First-principles data

According to r²SCAN, Rh3Pt7 in C2/m, #12 has a formation energy from the elements of -0.02 eV/atom. According to PET-OMAD-S (machine-learned potential), Ti5ZnSb2 in I4/mcm, #140 has a formation energy from the elements of -0.49 eV/atom. According to GAM, Sc6Fe3Zn3B2C in C2/m, #12 (remark: doubtful: it includes the strain energy of another functional's geometry) has a formation energy from the elements of 0.13 eV/atom. At the GGA-PBEsol level, CsAuTe2Se in C2/c shows a formation energy from the elements of -0.41 eV/atom. At the GGA-PBEsol level, CaBiS2Cl in C2/m, #12 shows a formation energy from the elements of -1.36 eV/atom. At the r²SCAN level, La3NiAl5 in P-62m, #189 shows a formation energy from the elements of -0.46 eV/atom. At the PET-MAD-S 1.6 (machine-learned potential) level, Sc6Cu5Zn in Cmmm shows a formation energy from the elements of -0.32 eV/atom. At the HSE06 level, Mn2IrO4 in Cmmm, #65 (remark: doubtful: it includes the strain energy of another functional's geometry) shows a formation energy from the elements of -1.33 eV/atom. At the HSE06 level, Ag2Te3 in Immm, #71 (remark: doubtful: it includes the strain energy of another functional's geometry) shows a formation energy from the elements of 0.00 eV/atom. At the PET-MAD-S 1.6 (machine-learned potential) level, MgTi2CuZn2CdSi2 in Amm2, #38 shows a formation energy from the elements of -0.25 eV/atom. According to GGA-PBEsol, BaTiV2O8 in C2/m, #12 has a formation energy from the elements of -2.80 eV/atom. According to rSCAN, BeSiP2 in Pmn2_1, #31 has a formation energy from the elements of -0.39 eV/atom.